Calculated properties

amorphous oxide of Ga and Zn in the atomic ratio 1:5, O atom (of a hydroxyl; neighbours Ga at 1.87 Å (which has 4 O), Zn at 2.16 Å (5 O); H at 0.971 Å; 0.97 Å from the defect) at interstitial H (charge -1; as a hydroxyl; nearest metals Ga at 2.3 Å, Zn at 2.6 Å, Zn at 2.7 Å, Ga at 2.7 Å and Ga at 3.4 Å) / LAK on r2SCAN geometries (remark: such values missed their lab check; a learned potential made the glass; metals trap two of the electrons, and in HSE06 such forms are almost never as stable as charge +1) / electric quadrupole coupling constant C_Q of the O-17 nucleus: -6.85 MHz / electric field gradient asymmetry parameter: 0.45
amorphous multicomponent oxide with In, Ga and Zn cations in a mole ratio of 5:1:6, O atom (bonded to 1 In, 1 Ga and 2 Zn; 3.38 Å from the defect) at interstitial H (charge -1; as a hydroxyl; nearest metals Zn at 2.3 Å, Zn at 2.4 Å, Zn at 2.5 Å, In at 2.9 Å and Zn at 2.9 Å) / HSE06 on r2SCAN geometries (remark: such values missed their lab check; a learned potential made the glass; it may ionize in a larger cell; metals trap two of the electrons, and in HSE06 such forms are almost never as stable as charge +1; includes a lasting rearrangement of the glass) / electric quadrupole coupling constant C_Q of the O-17 nucleus: -4.47 MHz
amorphous In-Ga-Zn oxide (In:Ga:Zn = 4:2:3), O atom (bonded to 2 In and 1 Ga; 2.80 Å from the defect) at an O vacancy (charge +2; the missing O was bonded to 4 In; nearest metals In at 2.3 Å, In at 2.5 Å, In at 2.6 Å, Zn at 3.2 Å and In at 3.4 Å) / LAK on r2SCAN geometries (remark: such values missed their lab check; a learned potential made the glass) / electric quadrupole coupling constant C_Q of the O-17 nucleus: 2.94 MHz
amorphous multicomponent oxide with In, Ga and Zn cations in a mole ratio of 2:1:1, O atom (bonded to 2 In, 1 Ga and 1 Zn; 3.01 Å from the defect) at an O vacancy with one H 3.1 Å away (charge -1; as H on metal; the missing O was bonded to 1 Ga and 2 Zn; the metals nearest to the vacant site are Zn at 1.6 Å, Ga at 1.6 Å, Zn at 2.2 Å, Zn at 2.6 Å and In at 3.3 Å) / r²SCAN (remark: such values missed their lab check; a learned potential made the glass; the structure isn't a minimum in HSE06; it may ionize in a larger cell; metals trap two of the electrons, and in HSE06 such forms are almost never as stable as charge +1) / electric quadrupole coupling constant C_Q of the O-17 nucleus: 2.75 MHz / electric field gradient asymmetry parameter: 0.60
amorphous In-Ga-Zn oxide (In:Ga:Zn = 10:1:1), O atom (bonded to 2 In and 1 Ga; 2.75 Å from the defect) at interstitial H (charge -1; as H on metal; nearest metals In at 1.7 Å, Zn at 2.2 Å, Ga at 3.0 Å, In at 3.1 Å and In at 3.5 Å) / LAK on r2SCAN geometries (remark: such values missed their lab check; a learned potential made the glass; usually not the lowest form at this charge; includes a lasting rearrangement of the glass) / electric quadrupole coupling constant C_Q of the O-17 nucleus: 4.63 MHz
amorphous InGaZnO4 (cooled at 270 K/ps), O atom (bonded to 2 In and 1 Ga; to 2 In, 1 Ga and 1 Zn without the defect; 3.22 Å from the defect) at an O vacancy with one H 4.6 Å away (charge +1; as H on metal; the missing O was bonded to 1 In and 3 Zn; the metals nearest to the vacant site are Zn at 1.9 Å, Zn at 2.3 Å, In at 2.6 Å, Zn at 2.9 Å and Ga at 3.2 Å) / LAK on r2SCAN geometries (remark: such values missed their lab check; a learned potential made the glass; includes a lasting rearrangement of the glass) / electric quadrupole coupling constant C_Q of the O-17 nucleus: 2.29 MHz
amorphous oxide of In and Ga in the atomic ratio 1:2, O atom (bonded to 1 In and 2 Ga; 3.28 Å from the defect) at an O vacancy holding two H (charge 0; as two H on metals; the missing O was bonded to 3 Ga; nearest metals Ga at 1.9 Å, Ga at 2.3 Å, Ga at 2.7 Å, Ga at 3.0 Å and Ga at 3.3 Å) / r²SCAN (remark: such values missed their lab check; a learned potential made the glass; includes a lasting rearrangement of the glass) / electric quadrupole coupling constant C_Q of the O-17 nucleus: 6.31 MHz / electric field gradient asymmetry parameter: 0.61
amorphous oxide of Ga and Zn in the atomic ratio 1:1, O atom (bonded to 1 Ga and 3 Zn; 3.95 Å from the defect) at interstitial H (charge +1; as a hydroxyl; nearest metals Zn at 2.2 Å, Zn at 2.5 Å, Ga at 2.7 Å, Zn at 2.7 Å and Ga at 2.8 Å) / HSE06 on r2SCAN geometries (remark: such values missed their lab check; a learned potential made the glass; includes a lasting rearrangement of the glass) / electric quadrupole coupling constant C_Q of the O-17 nucleus: -4.11 MHz
amorphous In-Ga-Zn oxide (In:Ga:Zn = 1:1:2), O atom (bonded to 1 In, 1 Ga and 2 Zn; 3.92 Å from the defect) at an O vacancy (charge 0; the missing O was bonded to 1 In and 2 Zn; nearest metals Zn at 1.9 Å, Zn at 2.0 Å, Ga at 2.7 Å, In at 2.7 Å and Zn at 3.5 Å) / r²SCAN (remark: such values missed their lab check; a learned potential made the glass) / electric quadrupole coupling constant C_Q of the O-17 nucleus: -2.95 MHz / electric field gradient asymmetry parameter: 0.70
amorphous oxide of In and Ga in the atomic ratio 2:1, O atom (bonded to 3 In; 2.56 Å from the defect) at an O vacancy with one H 4.3 Å away (charge -1; as H on metal; the missing O was bonded to 2 In and 1 Ga; the metals nearest to the vacant site are In at 1.8 Å, In at 2.0 Å, In at 2.2 Å, In at 2.3 Å and In at 3.8 Å) / HSE06 on r2SCAN geometries (remark: such values missed their lab check; a learned potential made the glass; it may ionize in a larger cell; metals trap two of the electrons, and in HSE06 such forms are almost never as stable as charge +1) / electric quadrupole coupling constant C_Q of the O-17 nucleus: -3.14 MHz
amorphous oxide of In and Ga in the atomic ratio 1:1, O atom (neighbours Ga at 1.89 Å (which has 4 O), Ga at 2.15 Å (5 O), In at 2.22 Å (5 O), In at 2.38 Å (4 O); 2.68 Å from the defect) at interstitial H (charge -1; as H on metal; nearest metals Ga at 1.7 Å, In at 1.8 Å, Ga at 2.7 Å, In at 3.1 Å and Ga at 3.3 Å) / r²SCAN (remark: such values missed their lab check; a learned potential made the glass; usually not the lowest form at this charge; includes a lasting rearrangement of the glass) / electric quadrupole coupling constant C_Q of the O-17 nucleus: 2.67 MHz / electric field gradient asymmetry parameter: 0.47
amorphous multicomponent oxide with In, Ga and Zn cations in a mole ratio of 2:1:3, O atom (bonded to 1 In, 2 Ga and 1 Zn; 2.76 Å from the defect) at interstitial H (charge -1; as a hydroxyl; nearest metals Zn at 2.4 Å, Ga at 2.5 Å, Ga at 2.5 Å, Ga at 2.6 Å and Zn at 3.3 Å) / HSE06 on r2SCAN geometries (remark: such values missed their lab check; a learned potential made the glass; metals trap two of the electrons, and in HSE06 such forms are almost never as stable as charge +1; includes a lasting rearrangement of the glass) / electric quadrupole coupling constant C_Q of the O-17 nucleus: -4.21 MHz
amorphous multicomponent oxide with In, Ga and Zn cations in a mole ratio of 2:3:1, O atom (bonded to 1 In and 2 Ga; 2.72 Å from the defect) at interstitial H (charge -1; as H on metal; nearest metals In at 1.7 Å, In at 3.0 Å, Ga at 3.1 Å, Ga at 3.3 Å and Ga at 3.6 Å) / r²SCAN (remark: such values missed their lab check; a learned potential made the glass; usually not the lowest form at this charge) / electric quadrupole coupling constant C_Q of the O-17 nucleus: 5.60 MHz / electric field gradient asymmetry parameter: 0.27
amorphous oxide of In and Zn in the atomic ratio 1:1, O atom (bonded to 2 In and 2 Zn; 2.98 Å from the defect) at interstitial H (charge -1; as H on metal; nearest metals In at 1.8 Å, In at 1.9 Å, Zn at 2.9 Å, Zn at 3.0 Å and Zn at 3.2 Å) / HSE06 on r2SCAN geometries (remark: such values missed their lab check; a learned potential made the glass; usually not the lowest form at this charge) / electric quadrupole coupling constant C_Q of the O-17 nucleus: 3.63 MHz
amorphous oxide of Ga and Zn in the atomic ratio 2:1, O atom (bonded to 2 Ga and 1 Zn; 3.38 Å from the defect) at interstitial H (charge -1; as a hydroxyl; nearest metals Zn at 2.3 Å, Ga at 2.4 Å, Ga at 2.5 Å, Ga at 2.7 Å and Ga at 2.8 Å) / LAK on r2SCAN geometries (remark: such values missed their lab check; a learned potential made the glass; metals trap two of the electrons; includes a lasting rearrangement of the glass) / electric quadrupole coupling constant C_Q of the O-17 nucleus: 4.76 MHz
amorphous oxide of In and Zn in the atomic ratio 2:1, O atom (bonded to 2 In and 2 Zn; 2.78 Å from the defect) at an O vacancy holding one H (charge +1; as H on metal; the missing O was bonded to 4 In and 1 Zn; nearest metals Zn at 2.1 Å, In at 2.3 Å, In at 2.3 Å, In at 2.5 Å and In at 2.7 Å) / LAK on r2SCAN geometries (remark: such values missed their lab check; a learned potential made the glass) / electric quadrupole coupling constant C_Q of the O-17 nucleus: 2.14 MHz
amorphous oxide of In and Zn in the atomic ratio 1:5, O atom (bonded to 1 In and 3 Zn; 2.95 Å from the defect) at an O vacancy holding two H (charge +2; as one H on metal and a hydroxyl; the missing O was bonded to 4 Zn; nearest metals Zn at 1.9 Å, Zn at 2.0 Å, Zn at 2.2 Å, Zn at 2.4 Å and Zn at 2.7 Å) / r²SCAN (remark: such values missed their lab check; a learned potential made the glass) / electric quadrupole coupling constant C_Q of the O-17 nucleus: 2.92 MHz / electric field gradient asymmetry parameter: 0.82
amorphous multicomponent oxide with In, Ga and Zn cations in a mole ratio of 1:4:1, O atom (bonded to 1 In, 1 Ga and 1 Zn; 3.58 Å from the defect) (the lower in coupling of 2 such) at an O vacancy (charge +2; the missing O was bonded to 2 Ga and 1 Zn; nearest metals Zn at 2.0 Å, Ga at 2.3 Å, Ga at 2.6 Å, In at 3.0 Å and Ga at 3.7 Å) / HSE06 on r2SCAN geometries (remark: such values missed their lab check; a learned potential made the glass; includes a lasting rearrangement of the glass) / electric quadrupole coupling constant C_Q of the O-17 nucleus: 5.00 MHz
amorphous In-Ga-Zn oxide (In:Ga:Zn = 3:2:1), O atom (bonded to 2 In and 1 Ga; 2.93 Å from the defect) at an O vacancy holding one H (charge -1; as H on metal; the missing O was bonded to 4 In; nearest metals In at 1.9 Å, In at 2.1 Å, In at 2.4 Å, In at 2.9 Å and Ga at 3.5 Å) / HSE06 on r2SCAN geometries (remark: such values missed their lab check; a learned potential made the glass; it may ionize in a larger cell; metals trap two of the electrons, and in HSE06 such forms are almost never as stable as charge +1) / electric quadrupole coupling constant C_Q of the O-17 nucleus: 5.63 MHz
amorphous multicomponent oxide with In, Ga and Zn cations in a mole ratio of 5:1:3, O atom (bonded to 2 In and 2 Zn; 3.46 Å from the defect) at an O vacancy (charge +2; the missing O was bonded to 1 In, 1 Ga and 1 Zn; nearest metals Ga at 1.8 Å, Zn at 2.1 Å, In at 2.4 Å, Zn at 3.3 Å and In at 3.4 Å) / LAK on r2SCAN geometries (remark: such values missed their lab check; a learned potential made the glass) / electric quadrupole coupling constant C_Q of the O-17 nucleus: 1.35 MHz
amorphous oxide of In and Ga in the atomic ratio 3:1, O atom (bonded to 3 In and 1 Ga; 3.32 Å from the defect) at interstitial H (charge +1; as a hydroxyl; nearest metals In at 2.7 Å, In at 2.7 Å, In at 2.8 Å, Ga at 3.1 Å and In at 3.5 Å) / r²SCAN (remark: such values missed their lab check; a learned potential made the glass) / electric quadrupole coupling constant C_Q of the O-17 nucleus: 2.80 MHz / electric field gradient asymmetry parameter: 0.52
amorphous In-Ga-Zn oxide (In:Ga:Zn = 1:3:6), O atom (neighbours Zn at 1.94 Å (which has 3 O), Ga at 1.94 Å (4 O), Ga at 1.97 Å (4 O), Zn at 2.37 Å (4 O); 2.0 Å from the defect) at an O vacancy (charge +2; the missing O was bonded to 2 Ga and 1 Zn; nearest metals Ga at 1.6 Å, Ga at 2.0 Å, Zn at 2.4 Å, Ga at 3.3 Å and Zn at 3.3 Å) / LAK on r2SCAN geometries (remark: such values missed their lab check; a learned potential made the glass; includes a lasting rearrangement of the glass) / electric quadrupole coupling constant C_Q of the O-17 nucleus: -4.32 MHz / electric field gradient asymmetry parameter: 0.87
amorphous oxide of Ga and Zn in the atomic ratio 1:2, O atom (bonded to 1 Ga and 3 Zn; 2.88 Å from the defect) at an O vacancy holding one H (charge +1; as H on metal; the missing O was bonded to 2 Ga and 1 Zn; nearest metals Zn at 1.9 Å, Ga at 2.0 Å, Ga at 2.4 Å, Zn at 3.2 Å and Ga at 3.3 Å) / r²SCAN (remark: such values missed their lab check; a learned potential made the glass) / electric quadrupole coupling constant C_Q of the O-17 nucleus: -2.67 MHz / electric field gradient asymmetry parameter: 0.26
amorphous multicomponent oxide with In, Ga and Zn cations in a mole ratio of 1:2:1, O atom (bonded to 3 In at 2.08 to 2.15 Å), defect-free, quenched sample 6 / LAK on r2SCAN geometries (remark: such values missed their lab check; a learned potential made the glass) / electric quadrupole coupling constant C_Q of the O-17 nucleus: 4.15 MHz
non-crystalline Ga2O3, O atom (bonded to 3 Ga; 2.88 Å from the defect) at an O vacancy holding one H (charge -1; as H on metal; the missing O was bonded to 3 Ga; nearest metals Ga at 1.9 Å, Ga at 2.0 Å, Ga at 2.2 Å, Ga at 3.0 Å and Ga at 3.2 Å) / LAK on r2SCAN geometries (remark: such values missed their lab check; a learned potential made the glass; metals trap two of the electrons) / electric quadrupole coupling constant C_Q of the O-17 nucleus: 5.00 MHz
amorphous multicomponent oxide with In, Ga and Zn cations in a mole ratio of 4:1:1, O atom (bonded to 3 In and 1 Zn; 2.53 Å from the defect) at an O vacancy (charge +2; the missing O was bonded to 4 In; nearest metals In at 2.2 Å, In at 2.5 Å, In at 2.5 Å, In at 2.6 Å and In at 3.1 Å) / r²SCAN (remark: such values missed their lab check; a learned potential made the glass) / electric quadrupole coupling constant C_Q of the O-17 nucleus: -3.57 MHz / electric field gradient asymmetry parameter: 0.18
amorphous oxide of In and Zn in the atomic ratio 1:2, O atom (bonded to 2 In and 2 Zn; 3.94 Å from the defect) at interstitial H (charge -1; as H on metal; nearest metals Zn at 1.7 Å, In at 2.0 Å, Zn at 2.7 Å, In at 2.8 Å and Zn at 2.9 Å) / HSE06 on r2SCAN geometries (remark: such values missed their lab check; a learned potential made the glass; usually not the lowest form at this charge; includes a lasting rearrangement of the glass) / electric quadrupole coupling constant C_Q of the O-17 nucleus: -2.42 MHz
amorphous In-Ga-Zn oxide (In:Ga:Zn = 1:3:2), O atom (bonded to 1 In, 1 Ga and 2 Zn; 3.50 Å from the defect) at an O vacancy with one H 3.9 Å away (charge -1; as H on metal; the missing O was bonded to 1 Ga and 3 Zn; the metals nearest to the vacant site are Ga at 1.6 Å, Zn at 1.6 Å, Ga at 2.0 Å, Ga at 3.2 Å and Ga at 3.3 Å) / HSE06 on r2SCAN geometries (remark: such values missed their lab check; a learned potential made the glass; it may ionize in a larger cell; metals trap two of the electrons, and in HSE06 such forms are almost never as stable as charge +1) / electric quadrupole coupling constant C_Q of the O-17 nucleus: -1.36 MHz
non-crystalline In2O3, O atom (bonded to 3 In; 3.36 Å from the defect) at interstitial H (charge +1; as a hydroxyl; nearest metals In at 2.4 Å, In at 2.7 Å, In at 2.8 Å, In at 2.9 Å and In at 3.7 Å) / HSE06 on r2SCAN geometries (remark: such values missed their lab check; a learned potential made the glass) / electric quadrupole coupling constant C_Q of the O-17 nucleus: 3.89 MHz